DD-PBE0 run on Cl₂Cs₂I₂Sn (space group I4/mmm, no. 139), neutral Cl vacancy (VCl), 35-atom supercell finished: calculated widest DOS gap near the Fermi level EF = 1.396 eV, calculated ε(lowest unoccupied) − ε(highest occupied) = 1.396 eV, total magnetic moment per cell = 1 μB, largest atomic spin magnetic moment = 0.176 μB; vs lab value: undoped Cl2Cs2I2Sn (I4/mmm): band gap = 2.62 eV
HSE run on CoPtPdNi (space group I-4m2), (100) surface, 5.6 Å film finished: D(E) averaged from about 0.2 eV below to about 0.2 eV above EF = 0.283 states/eV per atom, largest atomic spin magnetic moment = 2.562 μB
GGA-PBEsol run on Hg₃STe₂ (space group Imm2, no. 44), (100) face, slab thickness = 6.7 Å finished: electron affinity = 4.29 eV
optB88-vdW run on Pt₃S₅SnTe₃ (space group P1, no. 1), Se dopant on a Te site (SeTe) (site 3 of 3), 1 in every 6 substituted (remark: doubtful: it includes the strain energy of another functional's geometry) finished: energy of substitution = -0.07 eV
GGA-PBEsol run on Ca2Ge3O8 (space group C2/m), (110) surface, 5.1 Å film finished: IP = 7.06 eV
EAM (force field) run on AlCo₂CuPt₄ (space group Cm, no. 8) finished: K0 = 215 GPa
MS0 run on TlAgMnSnBr6 (space group R3) finished: largest atomic spin magnetic moment = 4.529 μB
rev-vdW-DF2 run on CFe₂V (space group Pna2₁, no. 33) finished: calculated band gap Eg = 0.00 eV
rVV10 run on BBiCaS₄ (space group C2/m, no. 12) finished: formation energy from the elements = -1.00 eV per atom
optPBE-vdW run on NiPd₂Sc₄Zn (space group R3̄m, no. 166), (112̄0) face, slab thickness = 9.2 Å (remark: doubtful: it includes the strain energy of another functional's geometry) finished: surface formation energy = 1.29 J m-2
HISS run on Cu₂GaGeLa (space group P4/nmm, no. 129), (100) face, slab thickness = 4.2 Å finished: work function φ = 3.97 eV
HSE run on AlGa₂Ta, (100) surface slab, thickness ≈ 11 Å, indexed as {110} in the underlying tetragonal cell, Cd substituted for the outermost Al finished: D(E) averaged from about 0.2 eV below to about 0.2 eV above EF = 0.370 states/eV per atom
MS0 run on BiN₂STi₄ (space group P6̄m2, no. 187), neutral Ti antisite on the Bi site (TiBi), pure-element reservoirs, 32-atom supercell (remark: doubtful: it includes the strain energy of another functional's geometry) finished: E_f = 0.03 eV
optB88-vdW run on tetragonal barium tungstate finished: calculated widest DOS gap near the Fermi level EF = 4.905 eV, calculated ε(lowest unoccupied) − ε(highest occupied) = 4.905 eV
GGA-PBEsol run on Sr2Zn4Ga3Ge (space group C222), neutral Zn-on-Ga antisite (5-fold site), 30-atom cell finished: D(E) averaged from about 0.4 eV below to about 0.4 eV above EF = 0.374 states/eV per atom
optB86b-vdW run on P2WO8 (space group P-3m1) finished: calculated band gap Eg = 1.84 eV
GGA-PBEsol run on Ti3Zn2Ga (space group Cmmm) finished: Debye characteristic temperature from elastic data = 392.8 K
PET-MAD-S 1.6 (machine-learned potential) run on AlBGaP₃ (space group Cm, no. 8), neutral Ga vacancy (VGa) (site 2 of 2), pure-element reservoirs, 36-atom supercell finished: E_f = 4.39 eV
HSE run on PSc₂Te₂, Cl dopant on a Te site (ClTe) in a sheet, 12.5% Cl-doped finished: D(E) averaged from about 0.4 eV below to about 0.4 eV above EF = 0.321 states/eV per atom
HSE run on CCrNNb (space group R3m, no. 160), (112̄0) face, slab thickness = 6.1 Å (remark: doubtful: the run may have ended in a false, metastable or unconverged electronic or spin state) finished: D(E) averaged from about 0.2 eV below to about 0.2 eV above EF = 0.216 states/eV per atom, near-EF spin polarization = -9.55 %, largest atomic spin magnetic moment = 2.162 μB
HLE17 run on A15 trimolybdenum silicide (space group Pm3̄n, no. 223), Pt dopant on a Si site (PtSi), 1 in every 8 substituted finished: D(E) averaged from about 0.4 eV below to about 0.4 eV above EF = 0.548 states/eV per atom
HSE run on Au3Sn2Bi (space group P21/m), (010) surface, 6.3 Å film (remark: doubtful: it includes the strain energy of another functional's geometry) finished: surface formation energy = 0.55 J m-2
r²SCAN run on Ti₂W (space group P3̄m1, no. 164) finished: unit-cell parameter a = 4.484 Å, c-axis lattice parameter = 2.807 Å
r²SCAN run on Ag₃AlCa₂Sn₄ (space group C222, no. 21), Zn dopant on a Sn site (ZnSn) (site 3 of 3), 1 in every 12 substituted finished: D(E) averaged from about 0.4 eV below to about 0.4 eV above EF = 0.252 states/eV per atom
GGA-PBEsol run on Cs2TlMnCl6, (110) film, about 8 Å thick (on the ordered crystal's own axes) finished: IP = 5.37 eV
r²SCAN run on La2Sb (space group Pnma), (001) surface, 15.7 Å film finished: average distance from each atom to its closest neighbor = 3.287 Å, slab thickness between the outermost nuclei = 14.57 Å, minimum distance between any two atoms = 3.157 Å
r²SCAN+SOC run on Al₂C₃N₃Ti₈ (space group P3̄m1, no. 164) finished: D(E) averaged from about 0.4 eV below to about 0.4 eV above EF = 0.311 states/eV per atom
HISS run on chalcopyrite copper gallium diselenide, Ti dopant on a Cu site (TiCu), 1 in every 8 substituted (remark: doubtful: the moment doesn't fit the electron count, so bands are partly filled on this k-mesh) finished: calculated widest DOS gap near the Fermi level EF = 1.879 eV, calculated ε(lowest unoccupied) − ε(highest occupied) = 0.000 eV, total magnetic moment per cell = 2 μB, largest atomic spin magnetic moment = 1.649 μB; vs lab value: undoped CuGaSe2 (chalcopyrite, I-42d): band gap = 1.7 eV (direct)
SevenNet-l3i5 (machine-learned potential) run on Co₃NbTi₂ (space group Imma, no. 74), neutral Co antisite on the Ti site (CoTi) (12-fold site), pure-element reservoirs, 24-atom supercell finished: E_f = 0.26 eV
GGA-PBEsol run on CaCuTe₃Y (space group P2₁/m, no. 11) finished: frequency of the lowest Γ-point optical mode (negative values denote imaginary frequencies) = 37.53 cm⁻¹
GGA-PBEsol run on α-aluminum fluoride, O dopant on a F site (OF), 1 in every 24 substituted finished: energy of substitution = 3.85 eV
HSE run on Hf₂PtSe₄Te₂, Sb dopant on a Te site (SbTe) (next to 2 Hf and 1 Pt) in a sheet, 1 in every 10 substituted (remark: doubtful) finished: work function φ = 4.54 eV